First-principles data

At the TM level, W4Mo3 (space group R-3m, no. 166) shows a density of states within about 0.2 eV of the Fermi level of 0.491 states/eV per atom.
At the sX-LDA level, LiGaSi2O6 (space group C222, no. 21) shows a computed band gap of 6.03 eV.
According to HSE06 hybrid DFT, HfSc3Ta4Ga4 (space group I4mm, no. 107) (-4.5% uniaxial strain parallel to [100]) has a density of states within about 0.4 eV of the Fermi level of 0.509 states/eV per atom and a uniaxial stress, positive in tension of -14.16 GPa.
At the PET-OMat-S (machine-learned potential) level, ditantalum silicide (space group P63/mmc, no. 194) shows a volume of 16.4 Å³ per atom.